Simulation summary

Q: What does vdW-DF3-opt1 give for K3NaC4N4 in Fmm2 (remark: doubtful: the cell and its end members may not have kept one structure)?
A: The energy of mixing from NaCN and KCN in the Pmmn structure is 8.065 meV/atom.

Task: estimate the DFT-r2SCAN result for KNa3C4N4 in Fmm2 (remark: doubtful: the cell and its end members may not have kept one structure).
Answer: energy of mixing from NaCN and KCN in the Pmmn structure 9.313 meV/atom

Q: What does MS2 give for KNaC<sub>2</sub>N<sub>2</sub> in C2/c, #15 (remark: doubtful: it includes the strain energy of another functional's geometry)?
A: The energy of mixing from NaCN and KCN in the Pmmn structure is -3.040 meV/atom.